First-principles data

ordered V2NbMo0.5W0.5Se8 (space group Amm2, orthorhombic) | rVV10 | largest on-site spin moment: 0.981 μ_B
Ba3IrO5 (space group Immm, orthorhombic) | vdW-DF-C09 (remark: doubtful: it includes the strain energy of another functional's geometry) | formation energy from the elements: -2.5 eV atom⁻¹
Mn2Fe3In3 (space group Pmmm, orthorhombic) | MACE-MPA-0 (machine-learned potential) (remark: without LO-TO splitting) | top zone-centre optical mode: 216 cm^-1
ludlockite PbFe4As10O22, +1% biaxial strain parallel to (001) | r²SCAN+rVV10 (remark: not the ground state) | first-shell Pb bond distance (max.): 2.905 Å
LaRuAl (space group C2/m, monoclinic) | OFR2 | calculated VBM–CBM gap: 0.0 eV
Cd6SSe2Te3 (space group Pm) | DFT (r2SCAN) | harmonic mean of the directional hole effective masses: 0.235 m₀
ThRhAs (space group F-43m), on the lattice of ThRhSb | DFT-PBEsol | VRH shear modulus G: 23.13 GPa | modulus of elasticity (Hill average): 63.60 GPa | second-order elastic constant C11: 133.8 GPa | second-order elastic constant C12: 60.11 GPa | second-order elastic constant C44: 16.79 GPa | isotropic Poisson ratio (VRH): 0.375
Mg2CrTaN4 (space group P2/m, monoclinic) | DFT-PBEsol | ΘD (elastic): 725.8 K